Simulation summary

| crystal | space group | system | method | remark | ⁶⁹Ga isotropic hyperfine coupling [MHz] | dipolar hyperfine coupling T(⁶⁹Ga) (A∥ = A_iso + 2T) [MHz] |
|---|---|---|---|---|---|---|
| β-gallium oxide | - | vacancy–fluorine complex (v_Ga–F_O), charge +1, spin 3/2, on the Ga site with 4 O at a mean 1.84 Å and the O site with 3 Ga at a mean 1.91 Å, about Cs symmetry, nucleus: Ga with 6 O at 1.93 to 2.07 Å, 1.99 Å from the atom with the most spin, mean of 2 alike | HSE | the ground state is unsure; the isotropic part lacks core polarization | -23.5 | -0.24 |
| gallium nitride (GaN) | - | hydrogen–vacancy complex (Hᵢ–v_Ga), charge -1, spin 1/2, about C1 symmetry, nucleus: Ga with 4 N at 1.94 to 1.95 Å, 4.74 Å from the atom with the most spin | r²SCAN on HSE06 geometries | rough, as it's sensitive to the k-mesh; the isotropic part lacks core polarization; in a test radical the isotropic part was over 25% off the all-electron value | 4.74 | 1.82 |
| IGZO (InGaZnO₄) | P2/m | zinc-site lithium (Li_Zn), Ga and Zn ordered in rows, charge +1, spin 1, about C1 symmetry, nucleus: Ga with 4 O at 1.84 to 1.87 Å, 2.66 Å from the atom with the most spin | PBEsol on HSE06 geometries | the isotropic part lacks core polarization | -12.3 | -0.10 |
| gallium arsenide (GaAs) | - | vacancy–oxygen complex (v_Ga–O_As), charge -1, spin 1/2, about Cs symmetry, nucleus: Ga with 4 As at 2.46 to 2.50 Å, 2.47 Å from the atom with the most spin, mean of 2 alike | PBEsol on HSE06 geometries | the isotropic part lacks core polarization | 42.7 | 8.75 |